DFT results

At the DFT (PBEsol) level, a (0 1 0) slab of Ga2AlB3N6 (Cm, no. 8) (8.6-Å-thick slab) (remark: doubtful: the cells may differ in a second way, such as a distortion that only some of them made, so their differences needn't come from the stated change) shows an E_surf of 0.31 J m-2.

According to DFT-LDA, Si7CGe6 (Cm, no. 8) has a formation energy from the elements of 0.12 eV atom⁻¹.

At the MACE-MPA-0 (machine-learned potential) level, a Va_{Al}^{0} center (site 2 of 2) in indium gallium aluminum nitride (InGa2Al2N5) (Cm, no. 8) (30-site supercell, all Δμ = 0 relative to the elemental phases) shows an energy of formation of 8.65 eV.

According to PBE+D3(BJ), a sheet of MoTe2 (P21/m) (1 layer) has a formation energy from the elements of -0.13 eV atom⁻¹.

At the DFT-LDA level, a (1 1 0) slab of orthorhombic tridymite (SiO2) (C222_1, no. 20) (13.1-Å-thick slab) (remark: doubtful: it includes the strain energy of another functional's geometry) shows an E_surf of 1.83 J m-2. Experimentally, SiO2 (amorphous) has a mean surface energy of 0.26 J/m² (siloxane (Si-O-Si) surface).

At the r2SCAN+D3(BJ) level, a sheet of Zr2SnPtS8 (C2/m) (2 layers) shows a mean nearest-neighbour distance of 2.466 Å, a vertical distance between the top and bottom atoms of 8.804 Å and a mean interlayer d-spacing of 5.808 Å.

At the DFT (PBEsol) level, the (11-20) surface of layered LiCoO2 (R-3m) (8.5 Å film) (remark: doubtful: it includes the strain energy of another functional's geometry) shows an E_surf of 2.30 J m-2.

At the DFT (PBEsol) level, a (10-10) slab of intermetallic EuIn2Bi2 (P-3m1, no. 164) (9.2-Å-thick slab) (remark: doubtful) shows a density of states within about 0.2 eV of the Fermi energy of 0.710 states/eV per atom and a DOS spin polarization near E_F of 44.60 %.

At the r2SCAN meta-GGA level, Fe3Mn3HfSi4Ge2 (P1, no. 1) (remark: not the ground state) shows a calculated band gap of 0.00 eV.

At the r2SCAN+D3(BJ) level, a Se_{Te} center in HfSiTe (P4/nmm, no. 129) (1 out of 8) shows a substitution energy of -0.89 eV.

According to r2SCAN meta-GGA, a thin (110)-oriented layer of cadmium selenide (CdSe) (with a thickness of about 9 Å) has an E_vac − E_CBM of 4.26 eV.

At the DFT (PBE) level, a (1 0 0) slab of Ni2GeSi (Pmn2_1, no. 31) (6.8-Å-thick slab) shows an E_surf of 1.57 J m-2.

According to PET-OMat-S (machine-learned potential), Al3AsP2 (Cmc2_1, no. 36) has a formation energy from the elements of -0.58 eV atom⁻¹.

According to DFT-LDA, a (0001) slab of intermetallic MgAl2 (P-3m1, no. 164) (7.2-Å-thick slab) has a vacuum work function of 4.04 eV.

At the r2SCAN meta-GGA level, a (0 0 1) slab of beta-MoB (7.7-Å-thick slab) shows a density of states within about 0.2 eV of the Fermi energy of 0.618 states/eV per atom.

According to r2SCAN meta-GGA, a (0 1 0) slab of Pt2SSe2Te (Cm, no. 8) (3.8-Å-thick slab) has an E_vac − E_VBM of 4.94 eV.

At the DFT-LDA level, Al8Cu3PtNiCo3 (Pmm2, no. 25) shows a density of states within about 0.4 eV of the Fermi energy of 0.412 states/eV per atom and a largest atomic spin magnetic moment of 0.009 μB.

At the DFT (PBEsol) level, the (010) surface of MnP-type PdGe (Pnma) (7.2 Å film) shows an E_surf of 1.37 J m-2.

According to DFT (PBEsol), the (100) surface of ZrO2 (P42/nmc) (9.0 Å film) has an E_vac − E_CBM of 2.12 eV. In the lab, ZrO2 (phase not stated) shows an electron affinity of 2.5 eV.

At the DFT (PBE) level, GaLi2PTe (P4/mmm, no. 123) shows a unit cell dimension a of 3.622 Å, a c of 7.803 Å, a mass per unit volume of 3.928 g cm⁻³, a mean nearest-neighbour distance of 2.581 Å and a shortest nearest-neighbor distance of 2.469 Å.

At the DFT (PBEsol) level, a thin (110)-oriented layer of intermetallic CoFe (≈12 Å thick, Fe → Al substitution at the outermost Fe sites) shows a calculated band gap of 0.00 eV.

At the PBE+D3 level, zinc blende CdTe (F-43m, no. 216) shows a calculated band gap of 0.73 eV. In experiments on CdTe (F-43m), the band gap is 1.44 eV (β, 300 K).

According to DFT (PBE), a thin (001)-oriented layer of barium lanthanum hafnium oxide (BaLa2HfO6) (thickness t ≈ 9 Å (ordered-cell indices)) has an E_vac − E_CBM of 1.09 eV.

At the DFT (PBEsol) level, SnCs4GeI7Cl5 (P1, no. 1) shows an average electron effective mass of 0.39 m₀.